[r2SCAN + Landauer transport] O solute in an interstitial site of the asymmetric Σ17 (61.9°) (1 -5 5)/(-7 -1 1) grain boundary of bcc Mo, site ranked 45 of 60 from the most stable by a learned potential, 0.71 solute atoms per nm² (remark: this method missed its lab check on pure metals' clean boundaries): specific resistance added to the clean boundary's = 0.049 fΩ m², specific resistance = 1.00 fΩ m², mean electron reflection probability (incident from the (1 -5 5) grain) = 53.3 %, mean electron reflection probability (incident from the (-7 -1 1) grain) = 55.9 %, Landauer conductance per area = 0.5457 ×10¹⁵ S/m²
[PBEsol + Landauer transport] Si at the Σ5 (210)[001] symmetric tilt grain boundary in fcc Ir, substituting for Ir, 6.05 solute atoms per nm² (remark: the same calculation in r2SCAN missed its lab check on pure metals' clean boundaries; the solute changed the boundary's structure; may not be converged): specific resistance added to the clean boundary's = 0.462 fΩ m², specific resistance = 0.910 fΩ m², mean electron reflection probability = 65.3 %, Landauer conductance per area = 0.7176 ×10¹⁵ S/m²
[PBEsol + Landauer transport] phosphorus at the Σ5 [001](310) symmetrical tilt grain boundary in fcc copper, substituting for Cu, 4.95 solute atoms per nm² (remark: the same calculation in r2SCAN missed its lab check on pure metals' clean boundaries; may not be converged): specific resistance added to the clean boundary's = 0.311 fΩ m², specific resistance = 0.462 fΩ m², mean electron reflection probability = 34.6 %, Landauer conductance per area = 0.7497 ×10¹⁵ S/m²
[PBEsol + Landauer transport] Mg impurity at the hcp Ru (10-11)[1-210] symmetric tilt GB, substituting for Ru, 2.53 solute atoms per nm² (remark: the same calculation in r2SCAN missed its lab check on pure metals' clean boundaries; may not be converged): specific resistance added to the clean boundary's = 0.306 fΩ m², specific resistance = 0.590 fΩ m², mean electron reflection probability = 48.8 %, Landauer conductance per area = 0.8267 ×10¹⁵ S/m²
[PBEsol + Landauer transport] W substituting for Ru at the Σ3 (112)[1-10] symmetric tilt grain boundary in CsCl-type RuAl, 4.59 solute atoms per nm² (remark: the same calculation in r2SCAN missed its lab check on pure metals' clean boundaries; the solute changed the boundary's structure; may not be converged): specific resistance added to the clean boundary's = 0.773 fΩ m², specific resistance = 1.40 fΩ m², mean electron reflection probability = 65.6 %, Landauer conductance per area = 0.4703 ×10¹⁵ S/m²
[LAK + Landauer transport] S at the asymmetric 104° grain boundary (2 -3 5)/(-1 0 -1) in MnP-type NiSi, lowest arrangement found, 3.16 solute atoms per nm² (remark: the same calculation in r2SCAN missed its lab check on pure metals' clean boundaries; the solute changed the boundary's structure; a lower structure may exist; may not be converged): specific resistance added to the clean boundary's = 0.29 fΩ m², specific resistance = 2.30 fΩ m², mean electron reflection probability (incident from the (2 -3 5) grain) = 56.3 %, mean electron reflection probability (incident from the (-1 0 -1) grain) = 59.3 %, Landauer conductance per area = 0.2510 ×10¹⁵ S/m²
[PBEsol + Landauer transport] B at the Σ3 (112)[1-10] symmetric tilt grain boundary in fcc Rh, interstitial, 2.83 solute atoms per nm² (remark: the same calculation in r2SCAN missed its lab check on pure metals' clean boundaries; may not be converged): specific resistance added to the clean boundary's = -0.016 fΩ m², specific resistance = 0.369 fΩ m², mean electron reflection probability = 45.9 %, Landauer conductance per area = 1.243 ×10¹⁵ S/m²
[LAK + Landauer transport] copper replacing aluminum at a Σ9 (221)/[1-10] symmetrical tilt grain boundary in NiAl with the CsCl structure, 1.35 solute atoms per nm² (remark: the same calculation in r2SCAN missed its lab check on pure metals' clean boundaries; a lower structure may exist; may not be converged): specific resistance added to the clean boundary's = -0.010 fΩ m², specific resistance = 1.17 fΩ m², mean electron reflection probability = 55.2 %, Landauer conductance per area = 0.4737 ×10¹⁵ S/m²
[LAK + Landauer transport] interstitial C at the asymmetric 31° grain boundary (-5 -3 4)/(-3 2 1) in θ-CuAl2, site ranked 3 of 95 from the most stable by a learned potential, 0.91 solute atoms per nm² (remark: the same calculation in r2SCAN missed its lab check on pure metals' clean boundaries): specific resistance added to the clean boundary's = 0.069 fΩ m², specific resistance = 1.10 fΩ m², mean electron reflection probability (incident from the (-5 -3 4) grain) = 51.4 %, mean electron reflection probability (incident from the (-3 2 1) grain) = 49.9 %, Landauer conductance per area = 0.4588 ×10¹⁵ S/m²